A neutral C atom on Si's site in H-terminated Si(001)-(2×1) under +1.5% in-plane strain (periodic surface cell, 2.44 nm²) was studied in r2SCAN+rVV10, where its mean length of the C atom's bonds to the host (in the sixth atomic layer) equals 2.02 Å and its mean length of the C atom's bonds to the host (in the ninth atomic layer) equals 2.03 Å.

A neutral C atom on Ge's site in Cl-terminated Ge(110) (periodic surface cell, 1.36 nm²) was studied in r2SCAN+rVV10 (remark: includes the strain of a crowded layer), where its mean length of the C atom's bonds to the host (in the top atomic layer) equals 2.04 Å, its mean length of the C atom's bonds to the host (in the second atomic layer) equals 2.06 Å, its mean length of the C atom's bonds to the host (in the third atomic layer) equals 2.08 Å, its mean length of the C atom's bonds to the host (in the fourth atomic layer) equals 2.09 Å and its mean length of the C atom's bonds to the host (in the sixth atomic layer) equals 2.10 Å.